Computed values

Compound & Symmetry & Case & Functional & Remark & Result & experiment \\
\hline
chalcopyrite CuGaSe2 & I-42d & - & PET-MAD-S 1.6 (machine-learned potential) & - & C$_{44}$ 38.42 GPa; isotropic Poisson ratio (VRH) 0.309; aggregate compressional wave velocity V$_P$ 4.275 km/s; aggregate shear-wave velocity V$_S$ 2.246 km/s; θ$_D$ from elastic constants 267.3 K & Debye temperature 275 K (chalcopyrite) \\
SiGe3O8 & C2 & -1% uniaxial strain along [010] & HSE06 hybrid DFT & - & calculated band gap 5.80 eV & - \\
monoclinic Pd$_2$Ni$_2$SiGe$_3$ & Pm & -3% biaxial strain in (001), no Poisson relaxation & DFT (PBE) & - & mean distance to the closest neighbouring atom 2.357 Å; minimum first-shell distance around Ni 2.251 Å; first-shell Ni bond distance (max.) 2.945 Å & - \\
tetragonal Pb$_2$TiSnO$_6$ & P4/mmm & - & DFT-LDA & doubtful & electron band mass 0.68 mₑ & - \\
rhombohedral ZnSiN$_2$ & R3m & pressurized to 6 GPa & PBE+D3 & - & calculated band gap 0.88 eV & - \\
tetragonal Cu$_2$ZnSnO$_4$ & P4mm & - & vdW-DF-C09 & doubtful: it relaxed to a cell whose proportions differ from the given one's by over 8% & electronic density of states near the Fermi level (within about 0.2 eV) 0.321 states/eV per atom & - \\
Ta2W3N5 & Cm & -1.5% biaxial strain in the (010) plane & DFT (PBEsol) & - & electronic density of states near the Fermi level (within about 0.2 eV) 0.414 states/eV per atom; strain energy E$_s$ 12.46 meV per atom; avg. in-plane stress (+ = tension) -12.86 GPa & - \\
Mo$_2$SSe$_3$ & - & nanosheet & DFT (PBEsol) & doubtful & ionization potential 5.63 eV & - \\